DFT results

PBEsol (partly with r2SCAN force constants) + T-matrix and Boltzmann transport gives a Ca-for-Zn substitution (CaZn) in GaInZnO4 (R3m, no. 160) (direction-averaged, ordered cell, neutral charge state, n_def = 1×10^20 cm^-3) (remark: the same calculation in r2SCAN missed its lab check; the real, disordered material conducts heat much less well) a κ_lat at 300 K with boundary scattering (L = 20 nm) of 5.13 W m⁻¹ K⁻¹, a κ_lat at 300 K with boundary scattering (L = 100 nm) of 8.93 W m⁻¹ K⁻¹ and a κ_lat at 300 K with boundary scattering (L = 1000 nm) of 15.0 W m⁻¹ K⁻¹.
harmonic transition-state theory on optB88-vdW//rev-vdW-DF2 predicts that the reaction MoH(EtCp)* → Mo(EtCp)* + H* on Mo(110) (remark: the same calculation in rev-vdW-DF2 missed its lab check on barriers) has a log10 k_fwd (s⁻¹) at 200 °C of 9.2, a log10 k_fwd (s⁻¹) at 300 °C of 10.1, a log10 k_fwd (s⁻¹) at 400 °C of 10.7 and a 300 °C reverse rate constant per site at unit coverages, log10(k/s⁻¹) of 10.5.